a-HfO$_{2}$ with an OH site density of 6.7 sites/nm², reaction CoCp(CO)2 → Co(C5H5)(CO)* + CO (CoCp(CO)2 = dicarbonyl(cyclopentadienyl)cobalt), 10 Pa gas pressure, 1.19 nm² cell by transition-state theory on ωB97M-V//r2SCAN+rVV10 (remark: r2SCAN+rVV10 missed its lab check on sticking probabilities; a higher saddle may lie on the way; one patch of a glass that a learned potential made; other bonds change too; the saddle may be that of another motion) → log10 of the net rate per site in s⁻¹ at 150 °C, ignoring competing reactions -3.6, log10 of the net rate per site in s⁻¹ at 250 °C, ignoring competing reactions -3.1, log10 of the net rate per site in s⁻¹ at 350 °C, ignoring competing reactions -2.7, log10 of the net rate per site in s⁻¹ at 450 °C, ignoring competing reactions -2.4